| Formula | System | Method | Remark | C_Q(⁶⁷Zn) [MHz] |
|---|---|---|---|---|
| amorphous InGaZnO4 with a low mass density of 5.24 g cm⁻³ | Zn atom (bonded to 4 O; 3.56 Å from the defect) at interstitial H (charge +1; as a hydroxyl; nearest metals In at 2.6 Å, Zn at 2.6 Å, Ga at 2.7 Å, In at 2.8 Å and Zn at 2.8 Å) | LAK on r²SCAN geometries | such values missed their lab check; a learned potential made the glass | 27.2 |